Simulation summary

## Sr5Ti5O13 in P-1
r2SCAN+U results
Ti 3d orbital occupancy per atom: 2.1
centroid of the occupied Ti 3d PDOS (E_VBM = 0): -4.88 eV
O 2p orbital occupancy per atom: 5.1
centroid of the occupied O 2p PDOS (E_VBM = 0): -5.14 eV

## La4SiSb2 in I-42d
r2SCAN+rVV10 results
electric field gradient V_zz at Sb: -6.40 ×10²¹ V/m²
Sb-site field-gradient asymmetry parameter: 0.98
Sb quadrupolar coupling magnitude: 84.0 MHz
highest Sb NQR frequency: 22.3 MHz

## NaCmCl4 in P-1
HSE06 results
computed E_g^dir: 5.90 eV
computed band gap including spin-orbit coupling: 5.44 eV

## Ni3FeTe4 in P-43m
r²SCAN results
electric field gradient V_zz at Ni: -1.22 ×10²¹ V/m²
Ni-site field-gradient asymmetry parameter: 0.00
Ni quadrupolar coupling magnitude: 4.78 MHz
highest Ni NQR frequency: 2.39 MHz
electric field gradient V_zz at Fe: -0.21 ×10²¹ V/m²
Fe-site field-gradient asymmetry parameter: 0.00

## Rb2Ga2Sb2Se in C2/m
r2SCAN+rVV10 results
Ga quadrupolar coupling magnitude: 20.3 MHz
highest Ga NQR frequency: 10.3 MHz
electric field gradient V_zz at Sb: -10.3 ×10²¹ V/m²
Sb-site field-gradient asymmetry parameter: 0.47
Sb quadrupolar coupling magnitude: 135 MHz
highest Sb NQR frequency: 39.0 MHz

## TiCu5Ga2 in P4/mmm
r²SCAN results
optical absorption per unit volume of a small spherical particle in water between 400 and 700 nm: 11 μm²/μm³
optical absorption per unit volume of a small spherical particle in water between 700 and 1350 nm: 5.7 μm²/μm³

## ScZrAu2Ga2 in P-6m2
r²SCAN results
mean Bader atomic volume of scandium: 11.2 Å^3
mean Bader atomic volume of zirconium: 15.0 Å^3
mean Bader atomic volume of gold: 25.1 Å^3
mean Bader atomic volume of gallium: 16.9 Å^3

## AcAg5S4 in P-1
r²SCAN results
Ag 4d orbital occupancy per atom: 9.8
centroid of the occupied Ag 4d PDOS (E_VBM = 0): -3.81 eV
Ac 6d orbital occupancy per atom: 1.8
Ac 5f orbital occupancy per atom: 0.5
centroid of the occupied Ac 5f PDOS (E_VBM = 0): -2.42 eV
S 3p orbital occupancy per atom: 4.8

## Ti5InGa3 in P6_3/mcm
r²SCAN results
volume scaling exponent of the magnetic moment: 4.86
incompressibility K: 118 GPa

## Hf2FeNi in P4/mmm
r²SCAN results
hafnium site moment: -0.18 μB
iron site moment: 1.52 μB
nickel site moment: 0.22 μB

## Ag2PbBiF8 in P-1
r²SCAN results
total magnetic moment per atom: 0.1 μ_B/atom

## KNaI2 in R-3m
r2SCAN+rVV10 results
electric field gradient V_zz at K: -0.48 ×10²¹ V/m²
K-site field-gradient asymmetry parameter: 0.00
K quadrupolar coupling magnitude: 0.704 MHz
highest K NQR frequency: 0.352 MHz
electric field gradient V_zz at Na: 0.109 ×10²¹ V/m²
Na-site field-gradient asymmetry parameter: 0.00

## TbTiSi in P4/nmm
r²SCAN results
Im ε_inter at ħω = 3 eV: 12
Im ε_inter at ħω = 5 eV: 7.3

## La5FeRe3O16 in P-1
r2SCAN+U results
Fe-site μ_spin magnitude (incl. SOC): 3.43 μB
net spin magnetic moment including spin–orbit interaction: 2.05 μB per formula unit

## LiBaNpSe3 in Cmcm
r2SCAN+rVV10 results
hole effective mass along the a axis: 1.3 m_e
c-axis hole effective mass: 3.5 m_e
hole mass along the b-axis: 3.8 m_e

## CsTl3In2I6 in C2/m
r2SCAN+rVV10 results
In quadrupolar coupling magnitude: 23.1 MHz
highest In NQR frequency: 3.86 MHz